r2SCAN run on NiPd3Sn2 in Ibam finished: mean Bader atomic volume of nickel = 12.7 Å^3, mean Bader atomic volume of palladium = 18.0 Å^3, mean Bader atomic volume of tin = 16.9 Å^3